* K2MnC2O6 in Fdd2, #43: PBE+U magnetic moment 0.0 μB/atom
* Cr2Ti4O11 in C2/m, #12: r²SCAN magnetic moment 0.4 μB/atom
* Cs6MnO4 in P63mc, #186: PBE+U magnetic moment 0.0 μB/atom
* FeIr3Sn4 in R3, #146, (0001)-plane biaxial strain: +2.4%: BLYP (remark: not the ground state) magnetic moment 0.2 μB/atom
* MnNiP2S6 in C2, #5, (001)-plane biaxial strain: -3.6%: TASK magnetic moment 0.3 μB/atom
* SnReSe4 in P-3m1, #164, at p = 1 GPa: DFT-LDA magnetic moment 0.1 μB/atom
* MnFe2Ni in P4/mmm, #123: revPBE (remark: doubtful) magnetic moment 0.7 μB/atom
* CrMnTe2 in Pnnm, #58, +1.5% biaxial strain parallel to (001), zero out-of-plane strain: DFT-LDA magnetic moment 0.0 μB/atom
* MnNBr in P-6m2, #187: LDA+U (remark: not the ground state) magnetic moment 1.3 μB/atom
* nickel oxide, two-dimensional (2D) nanosheet: WC magnetic moment 0.5 μB/atom
* TiVSe2Te2, two-dimensional (2D) nanosheet, biaxial in-plane strain ε = -1%: DFT-LDA magnetic moment 0.1 μB/atom
* RuCoNi in P3m1, #156: GGA-PBE magnetic moment 0.7 μB/atom